Simulation summary

Calculations on aqueous Si-O scission with HF₂⁻ as the etching species (SiF₃-OSiF₃ cluster for SiO₂) (microsolvated by 3 extra waters, 1 mol/L etchant, associative route) with ωB97M-V/SMD//B3LYP-D4 (remark: this method missed its lab check) yield an E_elec(RC) rel. to isolated reactants of -44.0 kJ/mol, an electronic energy of adduct IM1 with respect to the separated reactants of -93.3 kJ/mol, an electronic energy of the second transition state relative to the separated reactants (Si-F forms and 4 H transfers) of -69.4 kJ/mol, an electronic energy of the second reaction intermediate (adduct) measured from the reactants at infinite separation of -130.0 kJ/mol, a TS3 electronic energy (Si-O bond breaks, vs. free reactants) of -95.1 kJ/mol and an IM3 adduct electronic energy (vs. free reactants) of -105.4 kJ/mol.
Calculations on RuCp2 adsorbed on Si(111), with one CH3 on each top Si atom (associative (non-dissociative) adsorption at 0.87 nm⁻²) with ωB97M-V//r2SCAN+rVV10 (remark: not checked against measurements) yield a binding energy to the surface (negative if bound) of -0.45 eV.
With DFT (r2SCAN), we obtain for wz-AlN:Li,Ta with 4.17% Li and 4.17% Ta as percentages of all cation sites (fully relaxed, single Al₄₄Li₂Ta₂N₄₈ SQS) (remark: the same calculation in r2SCAN+rVV10 missed its lab check) an electromechanical coupling coefficient k_t² of 8.8 %.
Calculations on a Si atom (bonded to 1 O at 1.65 Å and 3 Si at 2.33 to 2.50 Å; 2.5 Å from the defect's centre; 2.4 Å into the Si from the interface) at interstitial H (charge -1; at the interface) in a stack of SiO₂ film on the Si(001) substrate in model 2 with PBEsol ΔSCF on HSE06 geometries (remark: atoms' shifts narrowly missed their lab check; one small model of the interface; the frozen core made Si's shifts 12% too large in test molecules) yield a Si 2p binding energy shift with respect to the average in the interior of defect-free silicon of -0.18 eV, an initial-state Si 2p CLS vs. the mean line of the defect-free Si interior of -0.37 eV and a final-state component of the Si 2p CLS (vs. defect-free Si interior average) of 0.19 eV.
Calculations on interstitial O in amorphous In-Ga-Zn oxide (In:Ga:Zn = 2:1:1) (at a site where it rests at charge 0 as a peroxide ion, with O bonded to In at 2.19 Å, In at 2.19 Å, and O bonded to Zn at 1.94 Å, Zn at 2.04 Å, Fermi level at the conduction band minimum, against ½O2) with DD-PBE0 (remark: a learned potential made the glass; not checked against measurements, and a related check on crystals missed; one site in one model) yield a formation energy in charge state 0 of 0.82 eV and a formation energy in charge state -2 of -1.74 eV.
With CCSD(T)//ωB97X-D3(BJ), we obtain for the electron-induced loss of a singly charged oxygen cation from gas-phase RuO₄ leaving neutral RuO₃ and 2 free electrons (remark: not checked against measurements; some of this molecule's thresholds have a large triples correction) a minimum energy thermochemically required for the reaction at 0 K of 17.39 eV.
With rev-vdW-DF2, we obtain for the elementary step N₂H₄* + F* → NH₂NH* + HF* on Mo(321) (remark: not checked against measurements) a reaction energy E_rxn, non-interacting separate adsorbates of 0.99 eV.
With scalar-relativistic r2SCAN, we obtain for an isolated neutral Rb–Y atom pair (lowest-lying electronic state obtained) an energy of the HOMO with the atoms 0.7 Å apart of -3.47 eV, an energy of the HOMO with the atoms 0.8 Å apart of -3.41 eV, an energy of the HOMO with the atoms 0.9 Å apart of -3.19 eV, an energy of the HOMO with the atoms 1 Å apart of -3.42 eV, an energy of the HOMO with the atoms 1.1 Å apart of -3.44 eV and an energy of the HOMO with the atoms 1.2 Å apart of -3.73 eV.